Simulation summary

At the r²SCAN ΔSCF on r²SCAN+rVV10 geometries level, a C atom (bonded to H, 2 C and Sc; C-C 1.42 to 1.43 Å, C-Sc 2.43 Å) of intact adsorbed ScCp3 on low-cristobalite SiO2 (101) facet terminated by single silanols at 4.9/nm² (coverage 0.61 per nm²) (remark: not checked against measurements; partly dissociated, with a bond stretched by over 18%) shows a core-level C 1s binding-energy shift (relative to C bonded to H, 2 C and Sc in gaseous ScCp3) of -1.12 eV, an initial-state part of the C 1s shift (relative to C bonded to H, 2 C and Sc in gaseous ScCp3) of -0.51 eV and a final-state (screening) part of the C 1s shift (relative to C bonded to H, 2 C and Sc in gaseous ScCp3) of -0.61 eV.